Task: estimate the transition-state theory on ωB97M-V//r²SCAN+rVV10 result for the ligand transfer O* + CF4 → O-CF3* + F*, which hands F to a top Si atom (originally bonded to 4 O) on amorphous SiO2 with 1.4 free OH per nm² (1.45 nm² cell) (remark: not checked against measurements; a lower path may exist; one patch of a glass that a learned potential made; the site is in a strained three-membered ring; the surface is metastable, as it has a lower form).
Answer: log10 of the rate per empty site in s⁻¹ for gas-phase reactant at 1 Torr crossing the barrier at 150 °C -35.5, log10 of the rate per empty site in s⁻¹ for gas-phase reactant at 1 Torr crossing the barrier at 250 °C -28.4, log10 of the rate per empty site in s⁻¹ for gas-phase reactant at 1 Torr crossing the barrier at 350 °C -23.5, common logarithm of the elementary-step rate constant in s⁻¹ at 150 °C, referenced to the adsorbed state -28.3, common logarithm of the elementary-step rate constant in s⁻¹ at 250 °C, referenced to the adsorbed state -20.6 and common logarithm of the elementary-step rate constant in s⁻¹ at 350 °C, referenced to the adsorbed state -15.4